According to PBEsol, the (110) surface of In2V2O7 (C2/m) (10.3 Å film) has a mean nearest-neighbor separation of 1.783 Å, a slab thickness d between the centres of the outermost atoms of 9.954 Å and a minimum distance between any two atoms of 1.648 Å.
According to r2SCAN, monoclinic Ba₂InTe₄(100) (P2₁/m, #11) (7.8 Å film) has a mean nearest-neighbor separation of 2.995 Å, a slab thickness d between the centres of the outermost atoms of 7.339 Å and a minimum distance between any two atoms of 2.681 Å.
At the PBEsol level, a (110)-oriented slab of Mg₂YAg (about 7 Å thick, with Hg for the outermost Mg) shows a mean nearest-neighbor separation of 2.917 Å, a thickness between the outermost atoms of 5.343 Å and a nearest-neighbour separation between a substitutional atom and the host film of 2.984 Å.
At the r2SCAN level, monoclinic CoVS₃(100) (P2₁/m, #11) (17.5 Å film) shows a mean nearest-neighbor separation of 2.234 Å, a slab thickness d between the centres of the outermost atoms of 16.99 Å and a minimum distance between any two atoms of 2.120 Å.
According to r2SCAN, the (010) surface of Sc6Sb3AsSe2 (C2/m) (5.9 Å film) has a mean nearest-neighbor separation of 2.736 Å, a slab thickness d between the centres of the outermost atoms of 4.552 Å and a minimum distance between any two atoms of 2.616 Å.
According to r2SCAN, tetragonal Ti₂Nb₅Mo(100) (I4/mmm, #139) (4.6 Å film) has a mean nearest-neighbor separation of 2.620 Å, a slab thickness d between the centres of the outermost atoms of 2.400 Å and a minimum distance between any two atoms of 2.570 Å.
At the r2SCAN level, triclinic Ag₄Al₅(001) (P1̄, #2) (13.5 Å film) shows a mean nearest-neighbor separation of 2.770 Å, a slab thickness d between the centres of the outermost atoms of 11.48 Å and a minimum distance between any two atoms of 2.759 Å.
According to r2SCAN, orthorhombic CaZn₂GaAl(100) (Imm2, #44) (12.2 Å film) has a mean nearest-neighbor separation of 2.644 Å, a slab thickness d between the centres of the outermost atoms of 10.59 Å and a minimum distance between any two atoms of 2.469 Å.
At the PBEsol level, orthorhombic TaRh(001) (Pmma, #51) (4.8 Å film) shows a mean nearest-neighbor separation of 2.682 Å, a slab thickness d between the centres of the outermost atoms of 2.780 Å and a minimum distance between any two atoms of 2.682 Å.
At the r2SCAN level, the (100) surface of Cs3ReO4 (I-42m) (16.8 Å film) shows a mean nearest-neighbor separation of 2.257 Å, a slab thickness d between the centres of the outermost atoms of 15.63 Å and a minimum distance between any two atoms of 1.801 Å.
At the r2SCAN level, hexagonal TiCu₃(0001) (P6₃/mmc, #194) (8.3 Å film) shows a mean nearest-neighbor separation of 2.563 Å, a slab thickness d between the centres of the outermost atoms of 6.231 Å and a minimum distance between any two atoms of 2.556 Å.
According to r2SCAN, tetragonal Ag₂In(101) (I4₁/amd, #141) (8.2 Å film) has a mean nearest-neighbor separation of 2.901 Å, a slab thickness d between the centres of the outermost atoms of 7.512 Å and a minimum distance between any two atoms of 2.857 Å.
At the r2SCAN level, trigonal Cs₂LiCrBr₆(101̄0) (P3̄m1, #164) (12.9 Å film) shows a mean nearest-neighbor separation of 2.771 Å, a slab thickness d between the centres of the outermost atoms of 10.68 Å and a minimum distance between any two atoms of 2.515 Å.
According to HSE06, orthorhombic yttrium monoaluminate(001) (Pnma, #62) (5.2 Å film) has a mean nearest-neighbor separation of 1.885 Å, a slab thickness d between the centres of the outermost atoms of 4.407 Å and a minimum distance between any two atoms of 1.782 Å.
At the r2SCAN level, monoclinic Ti₄C₂O(001) (C2/m, #12) (9.2 Å film) shows a mean nearest-neighbor separation of 2.077 Å, a slab thickness d between the centres of the outermost atoms of 7.294 Å and a minimum distance between any two atoms of 2.061 Å.
According to r2SCAN, the (0001) surface of Ca2RuZn6 (P-3m1) (17.4 Å film) has a mean nearest-neighbor separation of 2.652 Å, a slab thickness d between the centres of the outermost atoms of 15.45 Å and a minimum distance between any two atoms of 2.473 Å.
According to r2SCAN, the (11-20) surface of Au2Sb (P63/mmc) (6.2 Å film) has a mean nearest-neighbor separation of 2.711 Å, a slab thickness d between the centres of the outermost atoms of 4.399 Å and a minimum distance between any two atoms of 2.606 Å.
According to r2SCAN, rhombohedral ordered YTe₀.₅S₀.₅(112̄0) (R3m, #160) (4.0 Å film) has a mean nearest-neighbor separation of 2.713 Å, a slab thickness d between the centres of the outermost atoms of 3.215 Å and a minimum distance between any two atoms of 2.608 Å.
At the PBEsol level, the (010) surface of GdSeO3Cl (Pnma) (10.5 Å film) shows a mean nearest-neighbor separation of 1.967 Å, a slab thickness d between the centres of the outermost atoms of 9.544 Å and a minimum distance between any two atoms of 1.680 Å.
At the r2SCAN level, tetragonal SrCoSi(100) (P4/nmm, #129) (5.8 Å film) shows a mean nearest-neighbor separation of 2.486 Å, a slab thickness d between the centres of the outermost atoms of 4.807 Å and a minimum distance between any two atoms of 2.200 Å.
According to r2SCAN, the (100) surface of YbAg2Si2 (I4/mmm) (6.2 Å film) has a mean nearest-neighbor separation of 2.543 Å, a slab thickness d between the centres of the outermost atoms of 4.422 Å and a minimum distance between any two atoms of 2.247 Å.
According to r2SCAN, hexagonal Co₂AgAl(112̄0) (P6̄m2, #187) (6.7 Å film) has a mean nearest-neighbor separation of 2.454 Å, a slab thickness d between the centres of the outermost atoms of 5.744 Å and a minimum distance between any two atoms of 2.318 Å.
At the HSE06 level, trigonal RbLi₂AcBi₂(112̄0) (P3̄m1, #164) (9.8 Å film) shows a mean nearest-neighbor separation of 3.035 Å, a slab thickness d between the centres of the outermost atoms of 8.292 Å and a minimum distance between any two atoms of 2.719 Å.
According to r2SCAN, orthorhombic Ni₆Cu₅Al(001) (Immm, #71) (5.3 Å film) has a mean nearest-neighbor separation of 2.431 Å, a slab thickness d between the centres of the outermost atoms of 3.644 Å and a minimum distance between any two atoms of 2.394 Å.
According to r2SCAN, the (010) surface of Rh6CuAl5 (Cmmm) (18.8 Å film) has a mean nearest-neighbor separation of 2.539 Å, a slab thickness d between the centres of the outermost atoms of 16.90 Å and a minimum distance between any two atoms of 2.505 Å.
At the PBEsol level, a (100)-oriented slab of NbMo₂Al₈ (about 14 Å thick (on the ordered crystal's own axes), with Ti for the outermost Al) shows a mean nearest-neighbor separation of 2.642 Å, a thickness between the outermost atoms of 13.25 Å and a nearest-neighbour separation between a substitutional atom and the host film of 2.700 Å.
At the HSE06 level, rhombohedral KTlI₂(112̄0) (R3̄m, #166) (4.9 Å film) shows a mean nearest-neighbor separation of 3.290 Å, a slab thickness d between the centres of the outermost atoms of 2.300 Å and a minimum distance between any two atoms of 3.248 Å.
At the r2SCAN level, the (110) surface of Ru2Ir3Zn (P4/mmm) (5.7 Å film) shows a mean nearest-neighbor separation of 2.581 Å, a slab thickness d between the centres of the outermost atoms of 4.183 Å and a minimum distance between any two atoms of 2.559 Å.
According to r2SCAN, the (10-11) surface of Rh4Cu (R-3m) (6.9 Å film) has a mean nearest-neighbor separation of 2.557 Å, a slab thickness d between the centres of the outermost atoms of 5.993 Å and a minimum distance between any two atoms of 2.547 Å.
At the PBEsol level, a (101̄0)-oriented slab of BaCu₂Al (about 7 Å thick (on the ordered crystal's own axes), with Ag for the outermost Cu) shows a mean nearest-neighbor separation of 2.694 Å, a thickness between the outermost atoms of 6.234 Å and a nearest-neighbour separation between a substitutional atom and the host film of 2.590 Å.
According to r2SCAN, tetragonal Hf₃TaRh₂(110) (P4/mmm, #123) (6.9 Å film) has a mean nearest-neighbor separation of 2.738 Å, a slab thickness d between the centres of the outermost atoms of 4.790 Å and a minimum distance between any two atoms of 2.611 Å.
According to r2SCAN, monoclinic Sc₈C₂N₃(110) (C2/m, #12) (16.6 Å film) has a mean nearest-neighbor separation of 2.197 Å, a slab thickness d between the centres of the outermost atoms of 15.45 Å and a minimum distance between any two atoms of 2.100 Å.